First-principles data

Task: estimate the SevenNet-0 (machine-learned potential) result for Cs$_{2}$AgPbBr$_{3}$Cl$_{3}$ (#42) (remark: doubtful: the cell and its end members may not have kept one structure).
Answer: energy of mixing ΔE$_{mix}$ (reference states: Cs$_{2}$AgPbCl$_{6}$ and Cs$_{2}$AgPbBr$_{6}$, both in space group I4/m) 1.380 meV per atom